Computed values

[WC] HfRu₂TiO₈ (P4mm): electron band mass = 1.93 m0
[HSE06@PBE] MgSnGe₂N₄ (Cm): calculated min. direct gap = 2.086 eV